HSE06 predicts that Lu on Hf's site next to Ta on Hf's site in monoclinic HfO2 in P21/c (in its lowest form at each charge) (remark: not checked against measurements) has a V_rel (q = -1, EF = VBM) of 3.5 Å3 and a relaxation volume (charge state -1, electron reservoir at the CBM) of 3.5 Å3.

DD-r²SCAN gives the Mg-Li pair (MgGa–LiGa) in wurtzite GaN (global-minimum configuration found for each charge state) (remark: the pair may not be bound; not checked against measurements) a V_rel (q = -2, EF = VBM) of 5.6 Å3, a relaxation volume (charge state -2, electron reservoir at the CBM) of -6.4 Å3, a linear strain dependence of the formation energy under in-plane biaxial tension on (001), defect charge -2, Fermi level pinned at the valence band edge of -121 meV/%, a minimum ∂E_form/∂ε over orientations, uniaxial tension along [100] with lateral relaxation, charge state -2, Fermi level at Ev of -41 meV/% and a max ∂E_form/∂ε for [100] uniaxial stress, tension positive, maximum taken over orientations, charge state q = -2, εF = VBM of -39 meV/%.

HSE06 gives the C-B pair (CSi–BSi) in beta-SiC (global-minimum configuration found for each charge state) (remark: not checked against measurements) a V_rel (q = +1, EF = VBM) of -12.8 Å3, a relaxation volume (charge state +1, electron reservoir at the CBM) of -13.3 Å3, a minimum dE_f/dε over defect orientations for biaxial tensile strain in the (001) plane, q = +1, EF at the VBM of 229 meV/%, a biaxial strain coefficient of the defect formation energy ((001) plane, tensile positive), highest value over all orientations, charge state +1, Fermi energy at the valence-band edge of 282 meV/%, a minimum ∂E_form/∂ε over orientations, uniaxial tension along [110] with lateral relaxation, charge state +1, Fermi level at Ev of 66 meV/% and a max ∂E_form/∂ε for [110] uniaxial stress, tension positive, maximum taken over orientations, charge state q = +1, εF = VBM of 177 meV/%.